First-principles data

| crystal | theory | length of the breaking Ru-C bond in the transition state [Å] | magnitude of the TS imaginary frequency with the slab atoms held fixed [cm⁻¹] | transition-state net Bader charge of the adsorbate [e] | ΔE_ZPE‡ for the forward reaction [eV] |
|---|---|---|---|---|---|
| reaction Ru(C6H6)* → Ru* + C6H6* on Al/Ru-terminated RuAl(110) | rev-vdW-DF2 | 2.87 | 143 | -1.39 | -0.09 |